Calculated properties

PBEsol on r2SCAN+rVV10 geometries gives Mg substituting for Zn at the 180° domain wall on (11-20) in wurtzite ZnO (the armchair inversion boundary, charge 0, one defect per 116 Å² of wall, wall moving held flat) (remark: not checked against measurements) a barrier for the wall to step through the defect (easier direction) of 0.960 eV, a barrier for the wall to step through the defect (harder direction) of 0.960 eV, a highest overall climb for the wall to pass the defect (easier direction) of 0.966 eV, a highest overall climb for the wall to pass the defect (harder direction) of 0.966 eV and a barrier for the same area of wall without the defect of 0.956 eV.
r2SCAN on r2SCAN+rVV10 geometries predicts that Ta in place of Nb at the 180° domain wall on (11-20) in R3c LiNbO3 (the Y wall, charge 0, defect at (0, 0, 0) of the non-polar parent's rhombohedral cell, one defect per 82 Å² of wall) (remark: not checked against measurements) has a barrier for the wall to step through the defect (easier direction) of 0.178 eV, a barrier for the wall to step through the defect (harder direction) of 0.179 eV, a highest overall climb for the wall to pass the defect (easier direction) of 0.256 eV, a highest overall climb for the wall to pass the defect (harder direction) of 0.256 eV and a barrier for the same area of wall without the defect of 0.214 eV.
PBEsol on r2SCAN+rVV10 geometries predicts that La in place of Zn at the 180° domain wall on (21-30) in wurtzite ZnO (an IDB* with a kink every 2½ cells, whose step moves those kinks, charge +1, one defect per 89 Å² of wall) (remark: not checked against measurements; uncorrected for its images' field, which can attract the wall) has a barrier for the wall to step through the defect (easier direction) of 0.238 eV, a barrier for the wall to step through the defect (harder direction) of 0.247 eV, a highest overall climb for the wall to pass the defect (easier direction) of 0.588 eV and a highest overall climb for the wall to pass the defect (harder direction) of 0.617 eV.
HSE06 on r2SCAN+rVV10 geometries gives Li in place of Al at the 180° domain wall on (10-10) in wurtzite AlN (the zigzag inversion boundary IDB*, charge -2, one defect per 93 Å² of wall, wall moving held flat) (remark: not checked against measurements; the path didn't fully converge; uncorrected for its images' field, which can attract the wall) a barrier for the wall to step through the defect (easier direction) of 2.322 eV, a barrier for the wall to step through the defect (harder direction) of 2.779 eV, a highest overall climb for the wall to pass the defect (easier direction) of 3.353 eV and a highest overall climb for the wall to pass the defect (harder direction) of 3.416 eV.
LDA on r2SCAN+rVV10 geometries predicts that C substituting for N at the 180° domain wall on (10-10) in wurtzite AlN (the zigzag inversion boundary IDB*, charge -1, one defect per 185 Å² of wall, wall moving held flat) (remark: not checked against measurements; uncorrected for its images' field, which can attract the wall) has a barrier for the wall to step through the defect (easier direction) of 5.454 eV, a barrier for the wall to step through the defect (harder direction) of 5.529 eV, a highest overall climb for the wall to pass the defect (easier direction) of 5.822 eV and a highest overall climb for the wall to pass the defect (harder direction) of 5.841 eV.
HSE06 on r2SCAN+rVV10 geometries gives W dopant on the Hf site at the 180° (010) domain wall in orthorhombic Pca2_1 Hf0.5Zr0.5O2 (with the tetragonal pattern reversed and the polar layers in register, which is locally Pbca, cations ordered in planes that alternate along c, charge +2, defect at (0, 0, 0) of the non-polar parent's cell, one defect per 53 Å² of wall, wall moving with oxygen crossing the cation plane) (remark: not checked against measurements; uncorrected for its images' field, which can attract the wall) a barrier for the wall to step through the defect (easier direction) of 0.961 eV, a barrier for the wall to step through the defect (harder direction) of 1.029 eV, a highest overall climb for the wall to pass the defect (easier direction) of 1.189 eV and a highest overall climb for the wall to pass the defect (harder direction) of 1.189 eV.
HSE06 on r2SCAN+rVV10 geometries gives a Zn-site vacancy defect within a 180° ferroelectric domain wall lying in the (21-30) plane of wurtzite ZnO (an IDB* with a kink every 2½ cells, whose step moves those kinks, charge -2, one defect per 89 Å² of wall) (remark: not checked against measurements; uncorrected for its images' field, which can attract the wall) a barrier for the wall to step through the defect (easier direction) of 0.177 eV, a barrier for the wall to step through the defect (harder direction) of 0.181 eV, a highest overall climb for the wall to pass the defect (easier direction) of 0.814 eV and a highest overall climb for the wall to pass the defect (harder direction) of 0.967 eV.
HSE06 on r2SCAN+rVV10 geometries predicts that Al dopant on the Zr site at the 180° (010) domain wall in orthorhombic Pca2_1 ZrO2 (with the tetragonal pattern kept and the polar layers in register, charge -1, defect at (0, 0, 0) of the non-polar parent's cell, one defect per 54 Å² of wall, wall moving with oxygen staying in its cation tetrahedron) (remark: not checked against measurements; the wall slides freely from some places; uncorrected for its images' field, which can attract the wall) has a barrier for the wall to step through the defect (easier direction) of 0.123 eV, a barrier for the wall to step through the defect (harder direction) of 0.259 eV, a highest overall climb for the wall to pass the defect (easier direction) of 0.461 eV and a highest overall climb for the wall to pass the defect (harder direction) of 0.462 eV.